Computed values

We ran r²SCAN+U on rhombohedral Zn2FeRuO6 in R3 and found that its net moment is 0.20 μB per atom.
When MgB2C2 in Pnnm is calculated with GGA-PBEsol, the net moment is 0.00 μB per atom.
We ran r²SCAN+U on tetragonal ZnMn4O5 in I-4m2 and found that its energy of formation is -1.91 eV per atom.
When Mn2OCl2 in Fdd2 is calculated with r²SCAN, the calculated least direct gap is 2.30 eV.